Relaxed structures from a DFT study of Ge on La's site next to interstitial O in La2O3 (P-3m1)

They can include metastable forms, forms that only their symmetry keeps from distorting, and reference structures, such as a clean host or a free molecule. Many lattices were held, and may come from another functional. Learned potentials proposed many of the starting structures, and made any amorphous part.

A supercell with the defect (1 Ge, 47 La and 73 O atoms, charge +2, net moment 1 μB), relaxed in HSE06:
121
Lattice="0 13.6321 0 11.8057 -6.816 0 0 -6.816 -12.254" pbc="T T T"
O 5.915 -10.199 -12.227
O 3.93 -6.854 -12.2
O 5.995 -3.451 -12.222
O 7.903 -0.051 -12.247
La 9.876 -7.927 -10.752
La 11.802 -4.51 -10.757
La 5.939 -1.215 -10.761
La 11.746 -11.309 -10.712
La 5.878 -8.028 -10.694
La 3.943 -4.619 -10.668
La 7.884 -4.571 -10.71
La 1.943 -1.118 -10.714
La 9.79 -1.098 -10.725
La 3.919 2.258 -10.748
La 7.836 2.267 -10.733
La 1.931 5.679 -10.748
O 3.917 -2.333 -10.171
O 5.885 1.068 -10.155
O 7.936 -9.078 -10.092
O 5.919 -5.742 -10.064
O 9.855 -5.679 -10.083
O 1.917 -5.641 -10.116
O 7.91 -2.326 -10.064
O 11.744 -2.244 -10.117
O 1.95 1.16 -10.113
O 3.873 4.522 -10.088
O 11.79 -9.066 -10.031
O 9.798 1.168 -10.047
O 5.932 -1.245 -8.396
O 1.928 5.745 -8.372
O 3.934 -4.675 -8.262
O 1.961 -1.111 -8.328
O 3.932 2.242 -8.349
O 0 2.272 -8.346
O 7.776 2.28 -8.298
O 5.879 5.582 -8.29
O 11.762 -11.327 -8.245
O 9.899 -7.898 -8.23
O 7.868 -4.595 -8.249
O 9.731 -1.069 -8.238
La 3.926 -2.323 -7.658
La 11.764 -2.241 -7.657
La 5.855 0.958 -7.721
La 3.779 4.553 -7.672
La 7.967 4.584 -7.7
La 1.893 7.959 -7.653
La 5.917 -5.78 -7.627
La 9.889 -5.623 -7.644
La 7.857 -2.334 -7.636
La 0.057 -2.244 -7.622
La 1.97 1.166 -7.641
La 9.771 1.186 -7.635
O 4.029 -0.399 -6.253
O 1.698 3.646 -6.29
O 5.138 2.886 -6.171
O 7.753 -6.888 -6.06
O 1.991 -3.367 -6.134
O 5.875 -3.394 -6.073
O 9.871 -3.419 -6.135
O 0.214 0.137 -6.06
O 9.714 3.39 -6.093
O 0.052 6.806 -6.106
O 7.657 0.113 -6.015
O 6.213 3.64 -6.008
O 3.963 6.578 -6.001
La 0.057 2.313 -4.663
La 9.802 -7.966 -4.594
La 3.935 -4.512 -4.579
La 7.863 -4.527 -4.598
La 9.844 -1.154 -4.595
La 2.038 -1.082 -4.645
La 5.83 -1.109 -4.634
La 7.913 2.228 -4.562
La 1.962 5.618 -4.649
La 0.031 9.084 -4.62
La 5.885 5.749 -4.513
O 2.456 1.426 -4.062
O 9.853 -5.671 -4.016
O 7.852 -2.258 -3.978
O 0.025 -2.247 -4.024
O 9.854 1.128 -3.973
O 1.988 7.937 -3.981
O 3.908 -2.282 -3.887
O 11.786 -2.269 -3.934
O 5.476 1.409 -3.921
O 3.966 4.047 -3.921
O 7.839 4.523 -3.908
O 5.892 7.975 -3.899
Ge 3.954 2.288 -3.713
O 0.066 2.211 -2.274
O 7.875 -4.538 -2.165
O 5.902 -1.068 -2.194
O 9.826 -1.14 -2.187
O 1.946 -1.021 -2.227
O 7.843 2.188 -2.207
O 2.04 5.649 -2.233
O 9.832 5.674 -2.21
O 0.014 9.095 -2.213
O 5.831 5.684 -2.126
O 3.932 9.102 -2.131
O 3.915 2.264 -1.905
La 9.857 -5.677 -1.564
La 1.971 7.934 -1.551
La 0.007 11.363 -1.572
La 7.864 -2.253 -1.544
La 3.904 -2.236 -1.505
La 9.864 1.132 -1.521
La 0.01 4.522 -1.528
La 7.878 4.506 -1.507
La 5.901 7.975 -1.483
La 1.875 1.132 -1.332
La 5.967 1.095 -1.331
La 3.894 4.615 -1.323
O 9.803 3.376 -0.077
O 11.795 -6.748 -0.047
O 9.927 -3.422 -0.036
O 7.859 0.014 -0.025
O 11.797 -0.033 -0.039
O 1.851 3.441 -0.042
O 3.863 6.774 -0.038
O 1.925 10.302 -0.048
